Q: What does r2SCAN shifted to the HSE06 gap give for Cd2(BO3)(OH)·H2O [P1]?
A: The refractive index at 589 nm at 36° to the c axis is 1.68, the refractive index at 589 nm for light polarized at 55° to a is 1.75 and the refractive index at 589 nm for light polarized at 21° to b is 1.75.

Q: What does r2SCAN meta-GGA give for PuCs2O2F4 [C2/m]?
A: The shortest Pu–O bond length is 1.77 angstrom, the shortest Pu–F bond length is 2.20 angstrom and the shortest Cs–F bond length is 3.05 angstrom.

Q: What does r2SCAN meta-GGA give for Ir6NiFe [P4/mmm]?
A: The enthalpy of formation is 0.01 eV per atom.

Q: What does r2SCAN+U shifted to the HSE06 gap give for RuPaCrO6 [P-31c]?
A: The theoretical E_onset − Eg is 0.06 eV, the lowest photon energy with direct absorption coefficient α_dir ≥ 10 μm⁻¹ is 1.79 eV, the α_dir(589 nm) is 34 per μm and the ideal PCE at 0.5 μm absorber thickness (direct transitions only) is 24.6 %.